Computed values

formula  case  functional  remark  result
pristine (101) face of TiO2 in the anatase structure  ordered monolayer of the carboxylic acid C7H6O2 (R-COOH → RCOO* + H*, R = phenyl, H* on a surface anion), 2.58 molecules per nm², 1 per cell  r²SCAN+rVV10 on rev-vdW-DF2 geometries  this kind of calculation missed its lab check; such changes were mostly too negative  change in work function on coating (the step in the vacuum level, with no band bending) -1.47 eV
the reaction CHNH* → CNH* + H* on Al/Rh-terminated RhAl(110)  -  RPBE//rev-vdW-DF2  not checked against measurements  reaction energy (each species adsorbed separately) -0.14 eV
diffusion of the W vacancy along the (114)[1-10] symmetric tilt grain boundary in C11b WSi2  -  RPBE  not checked against measurements  segregation energy from the same defect in bulk WSi2 (negative if bound) -1.20 eV
bare Rh(111)  surface Rh atom (bonded to 2 H and 9 Rh; 0.2 Å above the adsorbate-free surface's top heavy atom) beside intact adsorbed H2, coverage 1.01 per nm²  PBEsol ΔSCF on r²SCAN+rVV10 geometries  partly dissociated, with a bond stretched by over 18%; at best metastable, as a reacted form is lower  core-level Rh 3d5/2 binding energy (from the Fermi level, calibrated to one measured line) 307.32 eV; core-level Rh 3d5/2 binding-energy shift (relative to the substrate's own line) 0.10 eV
the aqueous cleavage of the Ge-O bond of GeF3-OSiH3 (a cluster model of SiGe's oxide) by F⁻  3 further explicit waters, etchant at 1 mol/L, associative path  PBE0-D3(BJ)/SMD//B3LYP-D4  this method missed its lab check  Gibbs energy of the reactant complex relative to the separated reactants (25 °C) 41.0 kJ/mol; Gibbs energy of the first intermediate relative to the separated reactants (adduct, 25 °C) -50.5 kJ/mol; Gibbs energy of the second transition state relative to the separated reactants (Ge-F forms and 3 H transfers, 25 °C) -29.2 kJ/mol; Gibbs energy of the second intermediate relative to the separated reactants (adduct, 25 °C) -73.3 kJ/mol; Gibbs energy of the third transition state relative to the separated reactants (2 H transfers, 25 °C) -50.4 kJ/mol; Gibbs energy of the third intermediate relative to the separated reactants (adduct, 25 °C) -57.3 kJ/mol
otherwise H-covered Si(110)  reaction PH3(g) → PH2* + H* (dissociative adsorption) at two bonded surface atoms (bare Ge and bare Ge), 1.25 nm² cell  transition-state theory on HSE06-D3(BJ)//r²SCAN+rVV10  r2SCAN+rVV10 missed its lab check on barriers  log10 of the rate of crossing the barrier in s⁻¹ (from the gas at 1 Torr, per free site, 400 °C) 3.0; log10 of the rate of crossing the barrier in s⁻¹ (from the gas at 1 Torr, per free site, 600 °C) 2.8; log10 of the rate of crossing the barrier in s⁻¹ (from the gas at 1 Torr, per free site, 800 °C) 2.8; log10 of the rate of crossing the barrier in s⁻¹ (from the gas at 1 Torr, per free site, 1000 °C) 2.8; log10 of the rate constant of crossing the barrier in s⁻¹ (from the adsorbed state, 400 °C) 6.4; log10 of the rate constant of crossing the barrier in s⁻¹ (from the adsorbed state, 600 °C) 7.7
gallium nitride GaN  substitutional Ge on the N site, net spin 1 μB at charge +4 and 2 μB at charge +3, in a metastable form at charge +4  DD-r²SCAN  it has rearranged away from the named sites; one charge is never the lowest (negative U); the same atoms are lower as another defect; the spin is unsure; one vibration describes it poorly; from an extrapolated curve; such barriers missed their lab check, and real ones can be far lower  classical capture barrier from the configuration-coordinate curves (electron capture at charge +4) 0.75 eV
sapphire (Al2O3)  vacant Al site, charge 0, spin 3/2, about C3 symmetry, nucleus: O with 4 Al at 1.86 to 2.08 Å, 2.29 Å from the atom with the most spin, mean of 3 alike  r²SCAN on HSE06 geometries  the ground state is unsure  quadrupole coupling eQVzz/h of ¹⁷O 3.32 MHz; net spin on the atom (in its Voronoi cell) 0.146 electrons